First-principles data

rev-vdW-DF2 on r²SCAN+rVV10 geometries run on GeS2 (amorphous), reaction Ge-S + NH3 → Ge-NH2 + H-S of one molecule with one Ge-S bond, single typical site: bond length 2.22 Å, Ge under attack with 4 S neighbors, departing S with 2 Ge neighbors and a bond angle of 100° (remark: barely checked against measurements; a learned potential made the glass; other bonds change too; probably about 0.2 eV too low, to judge by coupled cluster on molecules; the highest of 2 saddles) finished: energy of the transition state with respect to the separated reactants (free molecule and glass) = 1.10 eV
rev-vdW-DF2 on r²SCAN+rVV10 geometries run on low-density SiO2 glass, reaction Si-O + HCl → Si-Cl + H-O of one molecule with one Si-O bond, averaged over 3 representative bonds (remark: barely checked against measurements; the glass is a bond-switching model; probably about 0.2 eV too low, to judge by coupled cluster on molecules) finished: energy of the transition state with respect to the separated reactants (free molecule and glass) = 1.63 eV, E_TS − E(lowest state of the molecule beside the bond) = 1.94 eV
rev-vdW-DF2 on r²SCAN+rVV10 geometries run on Si2N2O (amorphous), reaction Si-N + CH3OH → Si-OCH3 + H-N of one molecule with one Si-N bond, one reaction site chosen for its low-lying saddle point, scissile bond 1.72 Å, target Si with a first shell of 1 O and 3 N, leaving N shared by 3 Si at 87° and 122° to the scissile bond (remark: barely checked against measurements; a learned potential made the glass; probably about 0.2 eV too low, to judge by coupled cluster on molecules; the attacked bond doesn't fully break) finished: energy of the transition state with respect to the separated reactants (free molecule and glass) = 0.96 eV, E_TS − E(lowest state of the molecule beside the bond) = 0.99 eV
r²SCAN on r²SCAN+rVV10 geometries run on HfSiO4 (amorphous), reaction Hf-O + H2S → Hf-SH + H-O of one molecule with one Hf-O bond, for a single typical 2.07 Å bond, target Hf 6-fold coordinated by O, leaving O attached to 1 Si and 2 Hf at 100° and 141° to the bond (remark: barely checked against measurements; a learned potential made the glass; probably about 0.2 eV too low, to judge by coupled cluster on molecules; the search is unsure in glasses with a metal; the attacked bond doesn't fully break) finished: energy of the transition state with respect to the separated reactants (free molecule and glass) = 2.20 eV, E_TS − E(lowest state of the molecule beside the bond) = 0.63 eV
rev-vdW-DF2//r²SCAN+rVV10 run on amorphous Si3N4 with NH2 and NH surface densities of 4.3 and 4.3 nm⁻², etch step (*N)2SiF2 + HF(g) → (*N)SiF3 + *NH (HF breaking the Si-N back bond, with a neighbouring group of the surface as the proton's relay; once the site has reacted with 1 HF), Si site with initial bond lengths Si-F 1.59, 1.61 Å and Si-N 1.73, 1.75 Å, breaking the 1.73 Å bond, 1.16 nm² cell (remark: r2SCAN+rVV10 missed its lab check on barriers; its edge-sharing tetrahedra may be unusually reactive; one patch of a glass that a learned potential made; one site of one small amorphous model; the surface is metastable, as it has a lower form) finished: ΔE_TS vs. isolated reactants = 1.22 eV, reverse barrier height = 1.27 eV